First-principles data

* bare θ-TaN(0001), ending in Ta, ordered monolayer of the phosphonic acid C10H6F17O3P (R-PO(OH)2 → RPO3H* + ½ H2, R = 1H,1H,2H,2H-perfluorodecyl), 3.84 molecules per nm², 2 per cell: r2SCAN+rVV10 on rev-vdW-DF2 geometries (remark: not checked against measurements; the uncoated surface has a lower, rebuilt form; a head's P has sunk onto the metal, so it's no plain phosphonate; a packing that reacted further is lower, so the layer may not last; a proton has passed between the heads, so the equation gives their average form) energy of reaction per attached molecule starting from the unfunctionalised substrate and the gas (negative if downhill) -4.32 eV
* Fe/Rh(100), single adatom at a close-packed step: RPBE adsorption energy difference between the foot of the step and the terrace (step minus terrace, negative if the step is favored) -0.286 eV
* α-quartz GeO2 in #152, Ag dopant on a Ge site: HSE06 nearest-neighbour Ag–O distance, charge state -1 1.97 Å, Ag displacement from the ideal lattice site, charge state -1 0.04 Å, nearest-neighbour Ag–O distance, charge state -2 2.05 Å, Ag displacement from the ideal lattice site, charge state -2 0.38 Å, nearest-neighbour Ag–O distance, charge state -3 2.23 Å, Ag displacement from the ideal lattice site, charge state -3 0.35 Å
* free-standing (-111) slab of monoclinic (P21/c) Hf0.5Zr0.5O2 with 6 cation layers, Hf and Zr in alternate planes, bare, doped with 1 Y for Hf and 1 interstitial H per 44 Å² cell, dopants in the second cation layer: r2SCAN on r2SCAN+rVV10 geometries (remark: not checked against measurements) Y solution energy with bixbyite Y2O3 and H2O as sources and monoclinic HfO2 as sink 0.138 eV per Y, change in vacuum-level offset upon doping (face nearer the dopants minus far face) 0.08 eV